DFT results

ωB97M-V without VV10//ωB97X-D3(BJ) gives gaseous WCp(CO)2 (name: dicarbonyl(cyclopentadienyl)tungsten) (remark: a ground state's spin is unsure) a permanent dipole moment (PDM) of 4.01 D. r2SCAN+rVV10 predicts that the reaction O-H* + InMe3 → O-InMe2* + CH4 (InMe3 = trimethylindium) on a-HfO₂ (6.7 OH/nm²) (simulation cell cross-section 1.19 nm²) (remark: this method missed its lab check on barriers; one patch of a glass that a learned potential made) has an activation barrier from the adsorbed state of 0.43 eV and an apparent barrier (transition state vs. separated reactants) of -0.82 eV.